Crystal  Space group  Case  Theory  Remark  Result
In2CeLa2  Immm, No. 71  -  PET-OMat-S (machine-learned potential)  doubtful: it relaxed to a cell whose proportions differ from the given one's by over 8%  B0 37 GPa
Ba2SrNBi  P4/mmm  neutral Sr-on-Ba antisite, 30-atom cell, from the pure elements  PET-OMat-S (machine-learned potential)  -  E_f -0.18 eV
Ni2Co7Y3  C2/m, No. 12  neutral Y_Ni, 36-atom supercell, referenced to the pure elements  PET-OMat-S (machine-learned potential)  -  E_f 1.25 eV
Sc3Ru2Ni  P4/mmm  Fe substituting for Ni, 1 in 4  r2SCAN meta-GGA  -  substitution energy E_sub 1.21 eV
GaCd2CuS4  Cm, No. 8  Sn_Ga, 1 of 4 replaced  r2SCAN meta-GGA  -  substitution energy E_sub 1.38 eV
SnLaMg  P4/nmm, No. 129  neutral C_i, 24-atom supercell, referenced to the pure elements  r²SCAN+rVV10  doubtful: it includes the strain energy of another functional's geometry  E_f 1.09 eV
BaSrTe2  R-3m  neutral Ba interstitial, 28-atom cell, from the pure elements  r2SCAN meta-GGA  doubtful  E_f 2.65 eV
Ni5S5O3  Cm, No. 8  -  r2SCAN meta-GGA  -  calculated density 4.870 g cm⁻³; nearest-neighbor distance averaged over all atoms 2.021 Å; lattice parameter a 10.34 Å; unit-cell edge length b 6.247 Å; c 5.312 Å; cell angle beta (conventional cell) 94.25 deg
In5NP2As2  Cm, No. 8  (0 1 0) face, film thickness 6.1 Å  r2SCAN meta-GGA  -  ionisation energy 5.35 eV
ZnSnMg2O4  Pmm2, No. 25  Cu_Zn, 1 of 4 replaced  rVV10  -  substitution energy E_sub 1.78 eV
Co2La2Mg3  C2/m, No. 12  -  PBEsol+DMFT  -  maximum PM-phase persistent d-shell moment 0.361 μ_B; max. d-shell μ_inst 1.469 μ_B; quasiparticle mass enhancement 1.387
In2O3  C2/m, No. 12  (0 0 1) face, film thickness 19.8 Å  r2SCAN meta-GGA  -  nearest-neighbor distance averaged over all atoms 2.115 Å; film thickness measured between the outermost atomic centers 17.70 Å; closest atom–atom distance 2.064 Å
wolframite-type TaScO4  P2/c, No. 13  H_O (next to 2 Sc and 1 Ta), 1 of 16 replaced  r2SCAN meta-GGA  -  substitution energy E_sub 5.98 eV
Ag4Au4Pt  I4/mmm, No. 139  -  r2SCAN meta-GGA  -  formation energy from the elements -0.06 eV per atom
GaCoZr4  P4/mcc, No. 124  (1 0 1) face, film thickness 4.1 Å  vdW-DF-C09  -  work function Φ 3.19 eV
CdBe2Se3  Fdd2, No. 43  (0 1 0) face, film thickness 5.8 Å  PBEsol+D3  doubtful: it includes the strain energy of another functional's geometry  surface formation energy 0.80 J m⁻²
Ca2IrRh3  R-3m  -  MS-B86bl  -  density of states within about 0.4 eV of the Fermi energy 0.985 states/eV per atom
SrCrNiP2  I-4m2  (100) surface, 15.2 Å film  r2SCAN meta-GGA  doubtful  surface formation energy 0.86 J m⁻²
WNa3O4Cl  P4/nmm, No. 129  P_O, 1 of 16 replaced  optB86b-vdW  -  total spin magnetic moment of the cell 1 μ_B; maximum spin magnetic moment on a single atom 0.329 μ_B
ZnIn2SnO6  R3  Ge substituting for Sn, 1 in 7  HSE06 hybrid DFT  -  computed widest gap in the density of states around EF 2.974 eV; computed energy gap between occupied and unoccupied states 2.974 eV
PbSnSc6S  P3m1, No. 156  -  r2SCAN meta-GGA  -  density of states within about 0.4 eV of the Fermi energy 1.034 states/eV per atom; alloy formation enthalpy from the P-3m1 parent compounds Sc6Sn2S and Sc6Pb2S 0.666 meV/atom
Sb2CrS6  P-1, No. 2  P_S (next to 1 Cr and 2 Sb), 1 of 24 replaced  PBEsol+DMFT  -  maximum PM-phase persistent d-shell moment 2.952 μ_B; max. d-shell μ_inst 3.220 μ_B
tetragonal scheelite VBiO4  I4_1/a, No. 88  (1 0 1) face, film thickness 9.3 Å  r2SCAN meta-GGA  -  E_vac − E_CBM 3.48 eV
Ir3CoTi4As4  P-43m, No. 215  -  GGA-PBEsol  -  average electron effective mass 0.60 m0
Ir4Fe  C2/m, No. 12  Al_Fe, 1 of 6 replaced  r2SCAN meta-GGA  -  lattice parameter a 8.503 Å; unit-cell edge length b 3.838 Å; c 6.017 Å; average bond length at the dopant site (12 nearest neighbors) 2.707 Å; change in average atomic volume 0.265 %
Zn2La3  I4/mmm, No. 139  (1 0 1) face, film thickness 7.3 Å  GGA-PBEsol  -  surface formation energy 1.06 J m⁻²
CuW4Ta5  P4/mmm, No. 123  (1 1 0) face, film thickness 6.8 Å  SOGGA  -  work function Φ 4.85 eV
Al2Co3Mn  P4/mmm, No. 123  -  PBEsol+DMFT  -  maximum PM-phase persistent d-shell moment 3.206 μ_B; max. d-shell μ_inst 3.439 μ_B
ordered Ta0.5Nb0.5O2F  Imm2, No. 44  -  SevenNet-0 (machine-learned potential)  -  volume 15.8 Å^3/atom
Au2Zn3Sn2  P63/mmc  Cu substituting for Au (11-fold site), 1 in 12  optB88-vdW  -  density of states within about 0.4 eV of the Fermi energy 0.323 states/eV per atom
Ru2VNb  P4/mmm, No. 123  (1 1 0) face, film thickness 8.2 Å  HSE06 hybrid DFT  doubtful: it includes the strain energy of another functional's geometry  surface formation energy 2.96 J m⁻²
ordered Hf0.25Zr0.25Ti0.5Se2  -  sheet  HSEsol  doubtful: it includes the strain energy of another functional's geometry  mixing energy relative to isostructural HfTiSe4 and ZrTiSe4 sheets 0.194 meV/atom